compound & symmetry & functional & result \\
\hline
Ba$_2$PbSi$_2$O$_6$(SO$_4$) & Pnma, orthorhombic & r2SCAN & electron density-of-states effective mass 2.3 mₑ; effective density of states at the conduction band edge at room temperature 8.6e+19 cm⁻³; energy separation to the next conduction band 0.00 eV; m$_h$* 3.4 mₑ; hole density-of-states effective mass 6.5 mₑ; VB effective density of states at room temperature 4.1e+20 cm⁻³ \\
Y$_5$Pd$_2$Te$_2$ & Cmce, orthorhombic & r2SCAN+rVV10 & ratio of absorption cross-section to particle volume for a small sphere suspended in water at wavelengths of 400 to 700 nm 19 μm²/μm³; ratio of absorption cross-section to particle volume for a small sphere suspended in water at wavelengths of 700 to 1350 nm 8.0 μm²/μm³ \\
NbMn$_4$Zn & F-43m, cubic & r2SCAN & interband imaginary permittivity ε″ at 3 eV 18; interband imaginary permittivity ε″ at 5 eV 9.8 \\
RbTlFeCl4 & P-1 & r2SCAN+U+rVV10 shifted to the HSE06 gap & zero-frequency electronic refractive index 1.79; ε$_{inf}$ 3.21; index of refraction n for 589 nm light 1.83; Δn (long-wavelength limit) 0.035; optical anisotropy Δn (589 nm) 0.039; Abbe number 29 \\